Calculated properties

With OFR2, we obtain for In3BN2As2 (Pmm2) a volume of 18 Å³ per atom. With r2SCAN meta-GGA, we obtain for Sr3LiPd3 (Cmcm) a volume of 25 Å³ per atom.